Simulation summary

DFT (r2SCAN) predicts that an O atom (bonded to 1 In and 2 Ga; to 2 In and 2 Ga without the defect; 3.88 Å from the defect) at an O vacancy holding one H (charge -1; as H on metal; the missing O was bonded to 1 In, 1 Ga and 2 Zn; nearest metals Ga at 1.9 Å, Zn at 2.4 Å, Zn at 2.5 Å, In at 2.9 Å and Ga at 3.4 Å) in InGaZnO4 quenched into the amorphous state at 270 K ps⁻¹ (remark: such values missed their lab check; a learned potential made the glass; it may ionize in a larger cell; metals trap two of the electrons, and in HSE06 such forms are almost never as stable as charge +1) has a quadrupole coupling C_Q of ¹⁷O of 4.59 MHz and a field-gradient asymmetry η of 0.10.